| Formula | Symmetry | System | Method | Result |
|---|---|---|---|---|
| titanium disilicide | Fddd, orthorhombic | diffusion of interstitial bromine, in its stable configuration Br displaces Si and occupies its site, at the highest-energy transition state for 3D diffusion, Br coordinated by 2 Ti and 6 Si, host Si off its regular sites | DFT (r2SCAN) | vibrational energy ħω of Br in the fixed host (lower of two modes across the path) 18 meV; vibrational energy ħω of Br in the fixed host (higher of two modes across the path) 32 meV |
| tungsten | Im-3m, cubic | bromine interstitial, lowest-energy site, Br coordinated by 5 W, host W pushed off lattice sites | DFT (r2SCAN) | vibrational energy ħω of Br in the fixed host (lowest of three modes) 20 meV; vibrational energy ħω of Br in the fixed host (middle of three modes) 46 meV; vibrational energy ħω of Br in the fixed host (highest of three modes) 46 meV |
| ruthenium metal | P63/mmc, hexagonal | bromine interstitial, ground-state configuration, Br adjacent to 4 Ru | DFT (r2SCAN) | vibrational energy ħω of Br in the fixed host (lowest of three modes) 40 meV; vibrational energy ħω of Br in the fixed host (middle of three modes) 40 meV; vibrational energy ħω of Br in the fixed host (highest of three modes) 47 meV |